r2SCAN molecular dynamics predicts that one impact of a neutral 50 eV Ar atom on a-SiO$_{2}$ surface model carrying 1.4 free OH per square nanometre (30° from the surface normal, b = 1.65 Å from O (0.6 Å below top) and b = 1.90 Å from Si (1.2 Å below top), T$_{slab}$ = 0 K, depth below the uppermost host atom, negative above) (remark: one trajectory, not a mean; a learned potential made the glass) has a depth of the incident particle at 348.5 fs of -0.35 Å. r2SCAN molecular dynamics gives one impact of a neutral 50 eV Ar atom on substrate-free single-layer h-BN (incident at 75° from the normal, on a line that passes 1.75 Å from N at the top and 1.78 Å from B at the top, slab at 0 K, depths below the host's highest atom, negative above it) (remark: one trajectory, not a mean) a depth of the incident particle at 26 fs of -2.41 Å, a depth of the incident particle at 30.2 fs of -2.26 Å, a depth of the incident particle at 40.4 fs of -1.99 Å, a depth of the incident particle at 47.3 fs of -1.92 Å, a depth of the incident particle at 69.3 fs of -2.21 Å and a depth of the incident particle at 87 fs of -2.78 Å. r2SCAN molecular dynamics gives one impact of a neutral 25 eV Ar atom on silicon (111) terminated atop every surface silicon atom by hydrogen, with 5.2 hydrogen per nm² exchanged for bromine (normal-incidence trajectory, lateral offset 0.73 Å from Br (2.2 Å above top) and 0.72 Å from Si (at top), T = 0 K, depths from the top host atom (positive into the slab)) (remark: one trajectory, not a mean) a depth of the incident particle at 39.4 fs of -3.30 Å, a depth of the incident particle at 49.8 fs of -3.40 Å, a depth of the incident particle at 62.9 fs of -3.75 Å, a depth of the incident particle at 76.1 fs of -4.32 Å, a depth of the incident particle at 87.1 fs of -4.84 Å and a depth of the incident particle at 98.1 fs of -5.36 Å. r2SCAN molecular dynamics gives one impact of a neutral 5 eV H atom on Si$_{3}$N$_{4}$ (amorphous, rearranged, with NH$_{2}$ and NH) (θ$_{i}$ = 0°, aimed at a spot 0.1 Å from the highest-lying Si atom, trajectory line 0.60 Å from H lying 0.7 Å above the top and 0.66 Å from N lying at the top, T = 0 K, depth counted down from the host's highest atom, negative above it) (remark: one trajectory, not a mean; a learned potential made the glass) a depth of the incident particle at 12 fs of -0.49 Å, a depth of the incident particle at 15.6 fs of -0.02 Å, a depth of the incident particle at 67.9 fs of -0.92 Å, a depth of the incident particle at 123.2 fs of -0.10 Å, a depth of the incident particle at 165.7 fs of -0.76 Å and a depth of the incident particle at 230 fs of 0.24 Å. r2SCAN molecular dynamics gives one impact of a neutral 50 eV Kr atom on bare monoclinic HfO2(-111) (incident along the normal, on a line that passes 0.80 Å from O 1.2 Å below the top and 1.59 Å from Hf 1.2 Å below the top, slab at 0 K, depths below the host's highest atom, negative above it) (remark: one trajectory, not a mean) a depth of the incident particle at 1.2 fs of -3.02 Å, a depth of the incident particle at 7.3 fs of -2.37 Å, a depth of the incident particle at 13.3 fs of -1.72 Å, a depth of the incident particle at 19.4 fs of -1.07 Å, a depth of the incident particle at 25.7 fs of -0.43 Å and a depth of the incident particle at 33 fs of 0.21 Å. r2SCAN molecular dynamics predicts that one impact of a neutral 50 eV Ar atom on bare p(2×2)-reconstructed Si$_{0.5}$Ge$_{0.5}$(100) surface with buckled dimers (incident at 30° from the normal, on a line that passes 1.60 Å from Ge 1.5 Å below the top and 0.75 Å from Ge 2.9 Å below the top, slab at 0 K, depths below the host's highest atom, negative above it) (remark: one trajectory, not a mean) has a depth of the incident particle at 26.8 fs of 1.22 Å, a depth of the incident particle at 31.3 fs of 1.59 Å, a depth of the incident particle at 49 fs of 1.35 Å, a depth of the incident particle at 72 fs of 0.50 Å, a depth of the incident particle at 103.2 fs of -1.30 Å and a depth of the incident particle at 125.8 fs of -2.76 Å. r2SCAN molecular dynamics gives one impact of a neutral 50 eV Ar atom on clean (100) surface of aluminum (θ$_{i}$ = 0° from the normal, aim point 0.1 Å off the topmost Al, impact parameter b = 0.10 Å (top Al) and 1.90 Å (Al, 2.1 Å deep), T$_{slab}$ = 0 K, depth = 0 at the topmost host atom, positive downward) (remark: the slab is thin for this impact; one trajectory, not a mean) a depth of the incident particle at 31.5 fs of -0.65 Å, a depth of the incident particle at 61 fs of -0.07 Å, a depth of the incident particle at 146.3 fs of -0.04 Å, a depth of the incident particle at 196.9 fs of -1.25 Å, a depth of the incident particle at 215.8 fs of -1.87 Å and a depth of the incident particle at 253.5 fs of -3.16 Å. r2SCAN molecular dynamics gives one impact of a neutral 25 eV Ar atom on bare Mo(110) (incident along the normal, aimed at a point 0.1 Å from the highest Mo atom, on a line that passes 0.10 Å from Mo at the top and 1.47 Å from Mo 2.1 Å below the top, slab at 0 K, depths below the host's highest atom, negative above it) (remark: one trajectory, not a mean) a depth of the incident particle at 1.2 fs of -4.17 Å, a depth of the incident particle at 7.1 fs of -3.52 Å, a depth of the incident particle at 13 fs of -2.87 Å, a depth of the incident particle at 19 fs of -2.22 Å, a depth of the incident particle at 25.5 fs of -1.59 Å and a depth of the incident particle at 28.5 fs of -1.42 Å. r2SCAN molecular dynamics predicts that one impact of a neutral 15 eV He atom on clean (100) surface of tungsten (incidence along the surface normal, impact parameters of 1.86 Å and 1.91 Å with respect to two first-layer W atoms, surface temperature 0 K, depth counted downward from the top host atom) (remark: one trajectory, not a mean) has a depth of the incident particle at 16.6 fs of 0.86 Å, a depth of the incident particle at 20.2 fs of 1.20 Å, a depth of the incident particle at 23 fs of 1.39 Å, a depth of the incident particle at 51.5 fs of 1.05 Å, a depth of the incident particle at 115.7 fs of 1.92 Å and a depth of the incident particle at 178.3 fs of 2.20 Å. r2SCAN molecular dynamics predicts that one impact of a neutral 25 eV Xe atom on bare TiN(100) (incident along the normal, aimed at a point 0.1 Å from the highest Ti atom, on a line that passes 0.10 Å from Ti 0.2 Å below the top and 0.10 Å from N 2.2 Å below the top, slab at 0 K, depths below the host's highest atom, negative above it) (remark: one trajectory, not a mean) has a depth of the incident particle at 61.8 fs of -1.24 Å, a depth of the incident particle at 102.6 fs of -1.05 Å, a depth of the incident particle at 157.2 fs of -2.30 Å, a depth of the incident particle at 177 fs of -2.92 Å, a depth of the incident particle at 196.6 fs of -3.56 Å and a depth of the incident particle at 234.9 fs of -4.81 Å. r2SCAN molecular dynamics predicts that one impact of a neutral 5 eV Cl atom on WS$_{2}$ monolayer (perpendicular impact aimed 0.49 Å off the topmost S and 1.42 Å off W 1.6 Å under the top, slab held at 0 K, depths counted downward from the highest host atom, negative above it) (remark: one trajectory, not a mean) has a depth of the incident particle at 95.9 fs of -1.97 Å, a depth of the incident particle at 115 fs of -2.59 Å and a depth of the incident particle at 135.1 fs of -3.20 Å.